RPBE//rev-vdW-DF2 run on surface reaction CCHCC_ads → CHC_ads + C2_ads over Ir(100) finished: activation barrier relative to the adsorbed reactant = 1.49 eV
RPBE ΔSCF on r²SCAN+rVV10 geometries run on clean Cu(110), Mo atom (in Cl4Mo; bonded to 4 Cl, and to 5 Cu of the surface) of the adsorbed product of the step MoCl5 → MoCl4* + Cl*, coverage 0.93 per nm² (remark: its lab check passed, but had no case like this; its calibration, in a metal, may not carry over; the product may have lower forms; about the mean of a spin-split line; less sure for a transition metal in a compound) finished: Mo 3d5/2 core-level binding energy (CLBE, Fermi-level reference, aligned to one measured peak) = 228.06 eV
rev-vdW-DF2//r²SCAN+rVV10 run on acetylacetone (enol) adsorbed on AlN(10-10), with one NH2 on each top Al and one H on each top N, coverage 1.08 per nm², reacted: split into C5H7O2 (unbound) and H (on N), 1 O-H bond opened (remark: not checked against measurements; other products may be lower) finished: reactive adsorption energy from the gas (negative if exothermic) = -1.06 eV
r²SCAN+rVV10 run on (0001)-oriented wurtzite Al0.67Sc0.33N between shorted (111)-oriented platinum electrodes, 8 cation planes thick, ordered alloy with zigzag chains of the rarer cation, fcc Pt strained to fit the film, abrupt single-domain model, with 1 N removed and 1 O added for each outermost cation at its top interface, polarized away from the top interface, planes counted from the interface that the polarization points away from (remark: not checked against measurements) finished: plane-resolved DOS at E = EF in cation plane no. 7 = 0.012 per eV per cation, plane-resolved DOS at E = EF in cation plane no. 8 = 0.021 per eV per cation
HSE06//r²SCAN+rVV10 run on initially unpassivated, dimerized silicon (100) in the buckled p(2×2) structure, after adsorbing 13.5 nitrogen atoms per nm², reaction N(g) → N(surface), 1.18 nm² cell (remark: r2SCAN+rVV10 missed its lab check on metals; a rebuilt layer, which a real surface needn't reach) finished: integral reaction energy at this coverage, averaged from zero coverage = -6.39 eV
DD-PBE0 on HSE06 geometries run on wurtzite ZnO (No. 186), pair made of Zn-site Na and Zn-site Ag (Na_Zn–Ag_Zn), charge 0, spin 1, about Cs symmetry, nucleus: O with 3 Zn at 1.96 to 1.97 Å and 1 Ag at 2.13 Å, 2.13 Å from the atom with the most spin finished: isotropic ¹⁷O hyperfine constant A_iso = -2.71 MHz, ¹⁷O anisotropic hfi parameter (A∥ − a)/2 = 4.05 MHz, nuclear quadrupole coupling constant of ¹⁷O = 1.61 MHz, N↑ − N↓ in the atom's Voronoi cell = 0.083 electrons
r2SCAN run on a-InGaZnO (In:Ga:Zn = 2:3:1), 13 O atoms (those within 4 Å of the defect) at an O vacancy (charge 0; the missing O was bonded to 1 In and 2 Ga; nearest metals Ga at 1.6 Å, In at 1.7 Å, Ga at 2.2 Å, Zn at 2.9 Å and In at 3.1 Å) (remark: not checked against measurements; a learned potential made the glass) finished: mean O 1s binding energy shift in the initial-state approximation, relative to the same atoms without the defect = -0.01 eV
G0W0@ωB97X-D3(BJ)//ωB97X-D3(BJ) run on gaseous TaClBr2, name: dibromochlorotantalum (remark: not checked against measurements; a ground state's spin is unsure) finished: ionisation energy of occupied level 1, counted from the highest, degenerate levels grouped = 7.5 eV, ionisation energy of occupied level 2, counted from the highest, degenerate levels grouped = 8.7 eV, ionisation energy of occupied level 3, counted from the highest, degenerate levels grouped = 11.0 eV, ionisation energy of occupied level 4, counted from the highest, degenerate levels grouped = 11.3 eV, ionisation energy of occupied level 5, counted from the highest, degenerate levels grouped = 11.7 eV, ionisation energy of occupied level 6, counted from the highest, degenerate levels grouped = 11.7 eV
PBEsol run on a single Na adatom on Zn(0001) (remark: the same calculation in r2SCAN+rVV10 missed its lab check on barriers; a barrier under about 0.01 eV isn't resolved) finished: lowest hopping diffusion barrier = 0.002 eV
r2SCAN run on In_Al substitutional defect at the Σ5 (310)[001] symmetric tilt GB in CuAl2 (θ), substituting on the most compressed Al site, one solute atom per 0.91 nm² (remark: not checked against measurements) finished: solute segregation energy, referenced to a substitutional site in bulk CuAl2 (negative values favour segregation) = 0.49 eV
LDA run on bilayer of GaSe-type Ga2SSe (S-Ga-Ga-Se from the bottom) on PtSe2 in AbC BccB stacking, sites lettered from the bottom, anions in capitals, strained to a common lattice (remark: not checked against measurements) finished: energy relative to AbC AbbA stacking = 12.00 meV per unit cell, vertical separation between the closest atomic planes of neighboring layers = 3.007 Å, out-of-plane potential difference (top minus bottom, in vacuum) = 283.8 mV, interlayer shear mode (SM) frequency for rigid layers = 13.9 cm^-1, layer-breathing mode (LBM) frequency for rigid layers = 27.5 cm^-1
r²SCAN+rVV10 run on tetragonal (P42/nmc) HfO2 co-doped with 3.12 at.% Ba and 6.25 at.% Ta (cation basis), stress-free, one quasi-random Hf29Ta2BaO64 cell (remark: the tetragonal cell is distorted, and is tetragonal only on average) finished: effective coordination number (ECN) of Ta = 5.7, average bond distance of Ta to its bonded neighbors = 1.981 Å, effective coordination number (ECN) of Hf = 6.7, average bond distance of Hf to its bonded neighbors = 2.139 Å, effective coordination number (ECN) of Ba = 7.9, average bond distance of Ba to its bonded neighbors = 2.524 Å
PBEsol (partly with r²SCAN force constants) + T-matrix and Boltzmann transport run on beta-Si3N4, Si-site K (K_Si), charge -3, K relaxed off the site, like an interstitial beside a vacancy, no free-carrier scattering, 1e20 defects/cm³, averaged over directions (remark: the same calculation in r2SCAN missed its lab check on dopants that give free carriers; the defect's scattering is probably a little low; this method makes the pure crystal's conductivity far too high; a defect's relative effect may be much too large; rough, as a distortion around the defect is nearly unstable) finished: drop in κ_lat at T = 300 K = 61 %
transition-state theory with Eckart tunneling on ωB97M-V//ωB97X-D3(BJ) run on the gas-phase ligand exchange SiF4 + TiCl4 → SiClF3 + TiCl3F (remark: not checked against measurements) finished: log10 k_HPL at 100 °C (k in cm³/molecule/s) = -26.8, log10 k_HPL at 200 °C (k in cm³/molecule/s) = -24.1, log10 k_HPL at 300 °C (k in cm³/molecule/s) = -22.3, log10 k_HPL at 400 °C (k in cm³/molecule/s) = -21.0
rev-vdW-DF2 run on hydroxylated α-Al2O3(1-102) with terminal and bridging OH densities of 4.1 and 4.1 nm⁻² respectively, ordered monolayer of the silanetriol C12H28O3Si (O-H* + R-Si(OH)3 → O-Si(OH)2R* + H2O, R = dodecyl), 4.11 molecules per nm², 1 per cell (remark: this kind of calculation missed its lab check; such changes were mostly too negative; the silanes aren't cross-linked; protons moved, so the layer isn't quite the equation's product) finished: ΔWF upon coating (vacuum-level offset, band bending not included) = 1.01 eV
B3LYP-D4/C-PCM with 12 explicit outer waters run on [ZnI2(H2O)2] species in an aqueous medium, tetrahedral, singlet finished: ⟨d(Zn–I)⟩ = 2.615 Å, Zn–water bond distance (avg.) = 2.038 Å, total number of HBs donated to the outer solvating waters = 4, number of HOH···solute hydrogen bonds from the outer waters = 2
LAK on r²SCAN geometries run on Ga-Zn-O in the amorphous phase (Ga:Zn at. ratio 2:1), Ga atom (bonded to 4 O at 1.81 to 1.86 Å), defect-free, quenched sample 8 (remark: such values missed their lab check; a learned potential made the glass; the sign means little, as η is near 1) finished: nuclear quadrupole coupling constant C_Q of ⁷¹Ga = 9.7 MHz
r2SCAN run on additional Sc atom in F-doped silica glass (SiOF) with 7% F, mean over cells' lowest sites (remark: not checked against measurements; the glass is a bond-switching model) finished: (3+/2+) level relative to the valence band maximum = 1.44 eV, (2+/+) level relative to the valence band maximum = 2.24 eV, (+/0) level relative to the valence band maximum = 4.94 eV
HSE06 ΔSCF on r²SCAN+rVV10 geometries run on hydroxylated monoclinic ZrO2 (-111) facet with 4.5 μ-OH groups per nm², Si atom (bonded to 3 H and Si, and to 2 O of the surface) of intact adsorbed Si2H6, coverage 0.75 per nm² (remark: not checked against measurements; a bond of the surface opens) finished: Si 2p3/2 core-electron binding energy shift (ΔCEBE) relative to Si bound to 3 H and Si in an isolated Si2H6 molecule = -1.55 eV
r²SCAN ΔSCF on HSE06 geometries run on monoclinic HfO2(001) on amorphous SiO2, O atom (bonded to 2 Hf at 1.90 to 1.92 Å with an angle of 141°; 2.7 Å from the defect's centre; 0.7 Å into the monoclinic HfO2 from the interface) at an O vacancy (charge 0; 3.4 Å into the monoclinic HfO2 from the interface) in a stack (remark: atoms' shifts narrowly missed their lab check; one small model of the interface) finished: ΔBE of O 1s (reference: mean line inside monoclinic HfO2, defect absent) = -0.75 eV
r²SCAN+rVV10//rev-vdW-DF2 run on HCOOH adsorbed on Ru(10-15) precovered with 8.9 CO per nm², 1.35 nm² cell (remark: the same calculation in rev-vdW-DF2 missed its lab check on clean surfaces; the layer rearranges into a higher form than its reference, and a lower one may exist; an adsorbed state may be short-lived; the search may have missed a lower arrangement of the layer) finished: E_ads − E_ads(clean surface), positive if weaker = 0.35 eV
LDA run on Pr-doped polar orthorhombic HfO2 (Pca2₁) with Pr on 18.8% of cation sites and charge-compensating vacancies on 4.69% of O sites, stress-free, one quasi-random Hf26Pr6O61 cell (remark: the polar phase is strongly distorted) finished: direction-averaged clamped-strain static permittivity = 22.9, εaa(0) at fixed strain, a being the long axis = 21.7, static relative permittivity εr along the b axis at constant strain = 23.7, polar-axis (c) static dielectric constant, strain-clamped = 23.3
r²SCAN on r²SCAN+rVV10 geometries run on m-ZrO2 (001) slab in vacuum (P21/c, 6 cation layers), 2×1 cell, bare, doped with 2 Gd for Zr and 1 O vacancy per 54 Å² cell, dopants in the second cation layer (remark: the same calculation in r2SCAN+rVV10 missed its lab check; includes a lasting rearrangement of the host; includes the doped film's leaving its phase with the dopants in the middle) finished: energy change on dopant segregation from the film center (negative if energetically preferred) = -0.296 eV per Gd
r²SCAN+rVV10 run on cluster of 5 Al atoms on a single layer of 1T-HfS2, unreacted with the surface (remark: this method missed its lab check) finished: energy of the non-flat (heaped or upright) geometry referenced to the flat-lying geometry = -0.02 eV
rev-vdW-DF2 run on reaction Rh(C2H4)2(Cp)* → Rh(C2H4)2* + (Cp)* on Rh(211) precovered with 7.9 NH per nm², 1.78 nm² cell finished: length of the breaking Rh-C bond in the transition state = 2.38 Å, absolute value of the transition-state imaginary frequency, frozen slab = 50 cm^-1, Bader charge on the adsorbate in the transition state (net) = -0.42 e, ZPE correction to the forward barrier = -0.10 eV
rev-vdW-DF2 run on B out-diffusion at Si-terminated ZrSi2(021), axes c < a < b, 1.6 B atoms/nm², from its most stable site up to 2.58 Å deep to that on the surface (remark: not checked against measurements; metastable, as a structure with a displaced host atom lies lower; the saddle leads to a state with a displaced host atom) finished: overall activation barrier Ea (not ZPE-corrected) = 0.39 eV, ZPE(TS) − ZPE(IS) = -0.02 eV, frequency factor at 300 °C = 6.9e+12 s⁻¹
LAK on r²SCAN geometries run on In-Ga-O in the amorphous phase (In:Ga at. ratio 1:1), In atom (with a share of the trapped electrons; neighbours O at 2.15, 2.18, 2.23 and 2.27 Å; nearest metal In at 2.77 Å; 3.96 Å from the defect) at interstitial H (charge -1; as a hydroxyl; nearest metals Ga at 2.4 Å, In at 2.5 Å, In at 2.6 Å, Ga at 2.6 Å and Ga at 2.8 Å) (remark: such values missed their lab check, which had only other elements; a learned potential made the glass; it may ionize in a larger cell; metals trap two of the electrons, and in HSE06 such forms are almost never as stable as charge +1; includes a lasting rearrangement of the glass) finished: C_Q(¹¹⁵In) = -271 MHz, asymmetry ηQ of the quadrupole coupling tensor = 0.77
LDA run on Mg-doped rock-salt SrO (1 Mg replacing Sr in 16 formula units), stress-free, space group R3m, pseudocubic axes a ≤ b ≤ c (remark: the same calculation in PBEsol on the r2SCAN+rVV10 structure missed its lab check) finished: optical dielectric constant along the a axis = 3.87, ion-clamped dielectric constant along b = 3.87, high-frequency dielectric constant along c = 3.87
r2SCAN run on cubic AlAs, pair made of H at an interstitial site and Al-site Si (H_i–Si_Al), charge 0, C3v symmetry, atom: the defect's Si, with 1 H and 4 As as neighbours finished: maximum eigenvalue of the atom's 3×3 on-site Hessian block (all other atoms frozen) = 14.2 eV/Å², on-site force constant along the intermediate principal axis (all other atoms fixed) = 14.2 eV/Å², self-force constant along the softest principal axis with the rest of the lattice frozen = 12.5 eV/Å²
harmonic transition-state theory on rev-vdW-DF2 run on the reaction Si2H6* → SiH3SiH2* + H* on Si-terminated IrSi(011) (axes b < a < c) precovered with 7.6 Si per nm², 1.57 nm² cell (remark: this method missed its lab check on clean surfaces' barriers) finished: log10 of the forward rate coefficient in s⁻¹ at 200 °C = 10.5, log10 of the forward rate coefficient in s⁻¹ at 300 °C = 10.7, log10 of the forward rate coefficient in s⁻¹ at 400 °C = 10.8, log10 of the reverse rate coefficient in s⁻¹ per surface site at 300 °C, for unit coverages of the reacting species = 2.8, log10 of the reaction probability per gas-surface collision at 300 °C = -1.1
PBEsol run on monoclinic (P21/c) Hf0.25Zr0.75O2 with Al on 12.5% of the cation sites and compensating vacancies on 3.12% of the O sites, stress-free, one quasi-random Zr21Hf7Al4O62 cell (remark: not checked against measurements) finished: smallest pseudocubic lattice constant = 5.045 Å, median of the three pseudocubic lattice parameters = 5.168 Å, longest pseudocubic lattice parameter = 5.223 Å
r²SCAN+rVV10 run on adsorbate-free InP(111)A in its (2×2) phase, reaction AsH3(g) → AsH2* + H* (dissociative adsorption; AsH2 goes to the In atom and H to the P atom) at two bonded surface atoms (bare In and bare P), 1.80 nm² cell (remark: this method missed its lab check on barriers) finished: surface reaction barrier from the adsorbed reactant, E_act = 0.85 eV, TS energy vs. separated reactants = 0.47 eV, reverse barrier = 1.33 eV